## monoclinic Ga2O3, N_O–N_O, charge +1, spin 1/2, on the O site with 3 Ga at a mean 1.87 Å and the O site with 3 Ga at a mean 1.87 Å, about C2h symmetry, nucleus: Ga with 5 O at 1.90 to 2.08 Å and 1 N at 2.30 Å, 2.3 Å from the atom with the most spin, mean of 2 alike
r2SCAN on HSE06 geometries results
remark: this charge is never the stable one; the isotropic part lacks core polarization; in a test radical the isotropic part was over 25% off the all-electron value
Fermi contact term for ⁶⁹Ga: 72.6 MHz
⁶⁹Ga anisotropic hyperfine parameter b (A∥ = a + 2b): 11.0 MHz

## GaN, Vac_N–Vac_Ga, charge +2, spin 1, about Cs symmetry, nucleus: Ga with 4 N at 1.93 to 1.95 Å, 1.93 Å from the atom with the most spin, mean of 2 alike
r2SCAN on HSE06 geometries results
remark: the isotropic part lacks core polarization; in a test radical the isotropic part was over 25% off the all-electron value
Fermi contact term for ⁶⁹Ga: -49.8 MHz
⁶⁹Ga anisotropic hyperfine parameter b (A∥ = a + 2b): 0.58 MHz

## InGaZnO4 (P2/m), Tc substitutional on Ga, Ga and Zn ordered in rows, charge +3, spin 1/2, about Cs symmetry, nucleus: Ga with 5 O at 1.84 to 2.09 Å, 3.44 Å from the atom with the most spin, mean of 2 alike
HSE results
remark: the isotropic part lacks core polarization
Fermi contact term for ⁶⁹Ga: 6.02 MHz
⁶⁹Ga anisotropic hyperfine parameter b (A∥ = a + 2b): 0.57 MHz